Simulation summary

Within r²SCAN with HSE06's shift, amorphous Sb46Ge13Se41 (remark: a learned potential made the glass) is found to have a n(1550 nm) of 4.360.
Within r²SCAN+rVV10, Hf-Al-O-N glass (cation ratio Hf:Al = 85:15, N/(N+O) = 0.13) (remark: a learned potential made the glass) is found to have a mass density of 8.803 g/cm^3, a Young's modulus (Y) of 148 GPa, a mean coordination of the cations of 5.95, a mean bond length ⟨d⟩ of 2.077 angstrom and an energy of formation of -3.36 eV/atom.
Ag–Sb–Se glass (22 at.% Ag, 6 at.% Sb and 72 at.% Se) was studied in r²SCAN with HSE06's shift (remark: a learned potential made the glass), where its n(1550 nm) equals 3.717.
Within DFT (r2SCAN), Zn0.56Sn0.33Al0.11Ox glass (remark: a learned potential made the glass) is found to have a DC dielectric constant of 13.7.
Within r²SCAN+rVV10, amorphous Ti72Bi28 oxide (remark: a learned potential made the glass) is found to have a mass density of 5.658 g/cm^3, a Young's modulus (Y) of 92.1 GPa, a mean coordination of the cations of 5.80, a mean bond length ⟨d⟩ of 2.071 angstrom and an energy of formation of -2.83 eV/atom.
Within r²SCAN with HSE06's shift, indium tin oxide glass (In0.65Sn0.35O1.675) (remark: a learned potential made the glass) is found to have a n(633 nm) of 2.109.
Si-Y-O-N glass (cation ratio Si:Y = 61:39, N/(N+O) = 0.14) was studied in r²SCAN with HSE06's shift (remark: a learned potential made the glass), where its calculated optical gap E_opt from Tauc extrapolation equals 5.50 eV and its n(633 nm) equals 1.794.
Al0.4Ti0.38Hf0.22Ox glass was studied in DFT (r2SCAN) (remark: a learned potential made the glass), where its DC dielectric constant equals 16.8.
Ag–Si–Se glass (6 at.% Ag, 25 at.% Si and 69 at.% Se) was studied in r²SCAN+rVV10 (remark: a learned potential made the glass), where its mass density equals 4.047 g/cm^3, its Young's modulus (Y) equals 20.9 GPa, its average atomic coordination equals 2.75, its mean bond length ⟨d⟩ equals 2.369 angstrom and its energy of formation equals -0.273 eV/atom.
Within r²SCAN+rVV10, C:H glass (44 at.% H, 2.476 g/cc) (remark: a learned potential made the glass) is found to have a Young's modulus (Y) of 387 GPa, an average atomic coordination of 3.85, a mean bond length ⟨d⟩ of 1.498 angstrom, an energy of formation of 0.249 eV/atom and a pressure (−Tr(σ)/3) of 33 GPa.
amorphous B70Si30 oxide was studied in r²SCAN with HSE06's shift (remark: a learned potential made the glass), where its calculated optical gap E_opt from Tauc extrapolation equals 8.20 eV and its n(633 nm) equals 1.455.
Within r²SCAN with HSE06's shift, amorphous Zr90Al10 oxynitride with 25% N (remark: a learned potential made the glass) is found to have a calculated optical gap E_opt from Tauc extrapolation of 3.53 eV and a n(633 nm) of 2.363.
PbTeOx glass (Pb:Te = 23:77) was studied in r²SCAN with HSE06's shift (remark: a learned potential made the glass), where its calculated optical gap E_opt from Tauc extrapolation equals 3.59 eV and its n(633 nm) equals 2.214.
In–Ge–Te–Se glass (7 at.% In, 8 at.% Ge, 18 at.% Te and 67 at.% Se) was studied in DFT (r2SCAN) (remark: a learned potential made the glass), where its DC dielectric constant equals 15.5.
B0.69Si0.31Ox glass was studied in DFT (r2SCAN) (remark: a learned potential made the glass), where its DC dielectric constant equals 3.42.
As–Sb–Se glass (25 at.% As, 26 at.% Sb and 49 at.% Se) was studied in r²SCAN with HSE06's shift (remark: a learned potential made the glass), where its n(1550 nm) equals 3.384.